{"compound": "beta-Si₃N₄", "system": "Mn replacing Si, charge -1, spin 2, about Cs symmetry, nucleus: N with 2 Si at 1.69 to 1.70 Å and 1 Mn at 1.85 Å, 1.85 Å from the atom with the most spin", "method": "DD-PBE0 on HSE06 geometries", "isotropic ¹⁴N hfcc [MHz]": -4.50, "dipolar hyperfine coupling T of ¹⁴N (A∥ = A_iso + 2T) [MHz]": -1.06, "¹⁴N quadrupole coupling constant e²qQ/h [MHz]": -2.34, "net unpaired spin inside the atomic Voronoi polyhedron [electrons]": -0.015}